First-principles data

trigonal F2Gd3KS4 (P-3m1) / r2SCAN+rVV10 / atomic volume: 22 A^3/atom
tetragonal AlO6SbTi (P42nm), F_i center / the study of a defect (r2SCAN, against HSE06's band edges) / E_form (mid-gap Fermi level, growth conditions favoring the defect): 3.96 eV / F_i formation energy (E_F at midgap, elemental F reference): 1.20 eV
monoclinic Cu2Pt (P2/m) / DFT-r2SCAN / atomic volume: 13 A^3/atom
Li4Ca3Si2N6 (C2/m) / an optimally tuned hybrid / theoretical band gap: 4.4 eV
Cu4Hf3O8 (R-3m) / DFT-HSE06 / theoretical band gap: 3.2 eV
Hg5(SO4)S4 (I-4) / r2SCAN+rVV10 / formation energy: -0.6 eV/atom
GaB26As27 (I-4m2) / DFT-r2SCAN / G: 130 GPa / elastic modulus: 296 GPa
tetragonal Be2SeTe (I-42d) / DFT-HSE06 / theoretical band gap: 2.9 eV
monoclinic MgO16Si2Ti3V2 (C2/m) / DFT-r2SCAN / density: 3.52 g/cm³ / decomposition energy (negative if stable): 81 meV atom⁻¹ / cohesive energy per atom: 6.24 eV/atom
orthorhombic AsInO4 (Pbcn) / DFT-r2SCAN / bulk modulus B_0: 186 GPa
tetragonal CrMgNiO4 (P4122) / r2SCAN+U (remark: the magnetic order is undecided) / magnetic moment per atom: 0.0 μ_B/atom
monoclinic BaCaH4 (P21/c), (001) facet / DFT-r2SCAN / surface energy per unit area: 0.5 J/m2
CdZnTe2 (Pna21) / HSE06+D3 / theoretical band gap: 2.0 eV
Ni12Ga4B (P4/mmm) / DFT-PBEsol / density: 8.99 g/cm³ / decomposition energy (negative if stable): 3 meV atom⁻¹ / DOS at E_F: 0.71 per eV per atom
cubic AcAl2O6Pr (Fm-3m) / DFT-r2SCAN / bulk modulus B_0: 209 GPa
triclinic Cl31KRe8Se8Te8 (P1) / HSE06+D3 / atomic volume: 27 A^3/atom
monoclinic Cr2HfInSe8Tl2 (C2/m) / DFT-r2SCAN / atomic volume: 27 A^3/atom
Sr8CuSn7O24 (P-1) / r2SCANh / density: 6.37 g/cm³ / decomposition energy (negative if stable): 50 meV atom⁻¹
orthorhombic AlF4In (Pnma), (010) facet / DFT-r2SCAN / IP: 4.7 eV
tetragonal As2MgO4 (P42/mbc) / DFT-r2SCAN / weighted surface energy γ̄ (Wulff shape): 0.43 J/m2 / surface area fraction of the dominant form on the equilibrium crystal shape: 49 % / Wulff shape flatness: 1 / degree of elongation of the equilibrium particle shape: 1.71 / sphericity Ψ of the equilibrium particle shape: 0.87 / formation energy of a 5 nm nanoparticle: -1.773 eV/atom
triclinic Mg5O15Ta4 (P1) / DFT-r2SCAN / density: 6.84 g/cm³ / cohesive energy per atom: 6.53 eV/atom
tetragonal AlCuP4Si2 (I-42m), neutral V_Cu center, Cu-rich regime / DFT-r2SCAN / energy of formation: 1.6 eV
Y2BiInS6 (Ibca) / DFT-r2SCAN / theoretical E_g (direct): 0.98 eV / theoretical energy gap including spin-orbit interaction: 0.95 eV
rhombohedral Co3Hf2V (R-3m) / DFT-r2SCAN / G: 90 GPa / elastic modulus: 236 GPa